Crystal  System  Theory  Remark  Result
initially bare ZrN(100), after adsorbing 9.5 S per nm²  0.84 nm² cell  RPBE//r2SCAN+rVV10  a rebuilt layer, which a real surface needn't reach; the slab may be too thin  work function Φ 6.04 eV; work function change upon surface modification 3.92 eV
one Zn atom on free-standing monolayer 1H-MoSe2 with O in place of one Se of the upper face  -  RPBE on r2SCAN+rVV10 geometries  the same calculation in r2SCAN+rVV10 missed its lab check  E_bind at the most favourable binding site, free-atom reference, positive when bound -0.21 eV; transition-state energy for penetration relative to the free atom 4.28 eV; lowest-energy-site energy with respect to an adatom on the pristine monolayer 0.07 eV; energy at the top of the pass-through path measured from the adatom state on the pristine monolayer 4.14 eV
Rh(CH2CHCHCH2)Cp adsorbed on Rh(111) precovered with 10.2 O per nm²  1.57 nm² cell  r2SCAN+rVV10//rev-vdW-DF2  the same calculation in rev-vdW-DF2 missed its lab check on clean surfaces; the slab's lower magnetic state isn't used  formation energy (against Rh(CH2CHCHCH2)Cp(g)) -2.44 eV; shift in adsorption energy vs. the clean surface (positive if weaker) 0.85 eV
individual Zn adatom at the Au(111) B-step with triangular microfacets  -  transition-state theory on PBEsol with r2SCAN+rVV10's prefactor  the same calculation in r2SCAN+rVV10 missed its lab check on barriers; only a scale, as the barrier is under 3 kT  hopping rate per path for step descent at 400 °C 1.3e+11 s⁻¹